Computed values

When an In atom (with a share of the trapped electrons; neighbours O at 2.14, 2.15 and 2.24 Å; nearest metal Zn at 2.52 Å; 1.83 Å from the defect) at an O vacancy with one H 2.7 Å away (charge -1; as H on metal; the missing O was bonded to 1 In, 1 Ga and 1 Zn; the metals nearest to the vacant site are Zn at 1.8 Å, In at 1.8 Å, In at 2.8 Å, In at 2.9 Å and Ga at 3.1 Å) in amorphous In-Ga-Zn oxide (In:Ga:Zn = 4:2:3) is calculated with LAK on r²SCAN geometries (remark: such values missed their lab check, which had only other elements; a learned potential made the glass; metals trap two of the electrons, and in HSE06 such forms are almost never as stable as charge +1), the ¹¹⁵In quadrupolar coupling constant C_Q is -465 MHz and the quadrupole asymmetry parameter η is 0.33.

When Al(C2H5)3F/RuAl(110) with mixed Al/Ru termination is calculated with optB88-vdW//rev-vdW-DF2 (remark: the same calculation in rev-vdW-DF2 missed its lab check; a bond is so stretched that an adsorbate may be little more than its pieces; some starts fell apart, so it may be short-lived), the formation energy relative to Al(s), CH4(g), HF(g) and H2(g) is 0.72 eV.

We ran rev-vdW-DF2 on an adsorbed cobalt cluster of 3 atoms on clean α-MoO3(010) (lowest form found, unreacted with the surface) (remark: the same calculation in r2SCAN+rVV10 missed its lab check) and found that its formation energy per metal atom (reference: bulk metal) is 1.16 eV and its mean adsorption energy per atom relative to free atoms (positive = exothermic) is 4.01 eV.

When the reaction Si3H8* → SiH3SiH2SiH2* + H* on Si-terminated NiSi2(111) precovered with 7.8 CO per nm² (1.15 nm² cell) is calculated with r²SCAN+rVV10//rev-vdW-DF2 (remark: the same calculation in rev-vdW-DF2 missed its lab check on clean surfaces' barriers; the surface itself rearranges; the layer rearranges into a lower form than its reference; an adsorbed state may be short-lived; the layer has a lower arrangement that the search missed; counts from the reactant's rearranged layer; the top may be too high, as its layer is in a higher form than the reactant's; the layer is metastable), the Ea from the adsorbed reactant is 0.73 eV.

When ZrSSe stacked AbC BaC on a ZrSe2 layer, its Se side down and S side up (Se-Zr-S) (sites lettered from the bottom, anions in capitals, strained to a common lattice) is calculated with rev-vdW-DF2 (remark: not checked against measurements; sensitive to the choice of valence shells), the energy measured from that of the AbC AcB stacking sequence is 2.40 meV per unit cell and the vertical distance between the nearest atomic planes of adjacent layers is 3.071 Å.

We ran r2SCAN on cubic SrTiO3 (Pm-3m) containing 6.2×10²⁰ cm⁻³ substitutional Ce on Ti sites (3.7% site fraction) (periodic array of neutral dopants, at the undoped r2SCAN lattice) (remark: not checked against measurements; forms that distort the whole host were lower) and found that its mean Δa/a0 (free cell) is 0.497 %, its solute lattice expansion coefficient (linear strain per solute number density) is 7.99 Å3 and its calculated bandgap shift caused solely by the dopants' lattice strain is -0.033 eV.

We ran HSE06 on r²SCAN geometries on an In atom (bonded to 5 O; to 6 O without the defect; 2.17 Å from the defect) at an O vacancy (charge 0; the missing O was bonded to 2 In, 1 Ga and 1 Zn; nearest metals Zn at 1.5 Å, Ga at 1.7 Å, In at 2.2 Å, In at 2.7 Å and In at 3.2 Å) in a-In–Ga–Zn–O with cation ratio In:Ga:Zn = 3:2:1 (remark: such values missed their lab check, which had only other elements; a learned potential made the glass) and found that its ¹¹⁵In quadrupolar coupling constant C_Q is 227 MHz.

When the reaction Si2H6* → 2 SiH3* on Si-terminated CoSi2(111) precovered with 0.7 iPr-dad per nm² (1.49 nm² cell, iPr-dad: 1,4-diisopropyl-1,4-diazabutadiene) is calculated with rev-vdW-DF2 (remark: this method missed its lab check on clean surfaces' barriers), the Ea from the adsorbed reactant is 0.79 eV, the Ea,rev (from separately adsorbed products) is 2.39 eV and the apparent activation barrier, referenced to the gas-phase reactant is 0.32 eV.

When Si–N bond scission by N(CH3)4⁺/OH⁻ in water for the Si(OH)2F-NHSiH3 cluster model of silicon nitride (3 further explicit waters, etchant at 1 mol/L, its parts already together, associative path) is calculated with B3LYP-D4/C-PCM (remark: this method missed its lab check; ωB97M-V's Si-N barriers are far below those from measured etch rates), the Gibbs free energy increase at 25 °C between the two points that define the ωB97M-V barrier is 73.1 kJ/mol.

When an O atom (bonded to 2 In and 1 Ga; 3.82 Å from the defect) at interstitial H (charge -1; as a hydroxyl; nearest metals Ga at 2.5 Å, In at 2.5 Å, In at 2.9 Å, In at 2.9 Å and Ga at 2.9 Å) in amorphous oxide of In and Ga in the atomic ratio 2:1 is calculated with HSE06 on r²SCAN geometries (remark: such values missed their lab check; a learned potential made the glass; metals trap two of the electrons, and in HSE06 such forms are almost never as stable as charge +1; includes a lasting rearrangement of the glass), the C_Q(¹⁷O) is 5.30 MHz.

When the etch reaction CuBr(s) + Hacac(g) → Cu(acac)(g) + HBr(g) of bulk CuBr crystal (space group F-43m) is calculated with r²SCAN+rVV10, the overall energy of reaction per atom etched is 2.92 eV.

We ran LC-ωPBE-D3(BJ)/SMD//B3LYP-D4 on aqueous-phase Si–O bond cleavage by H2O in a Si(CH3)(OH)2-OSiH3 cluster model of low-k organosilicate glass (4 further explicit waters, in pure water, associative path) (remark: this method missed its lab check; the change with temperature is unreliable) and found that its log10 of the pseudo-first-order Eyring rate constant per bond in s⁻¹ at 80 °C in pure water is -3.8 and its log10 of the pseudo-first-order Eyring rate constant per bond in s⁻¹ at 160 °C in pure water is -2.6.